Simulation summary

We ran PBEsol on K₃MgZn₂P₃O₁₂ (C2, #5) and found that its average volume per atom is 16.0 Å³/atom.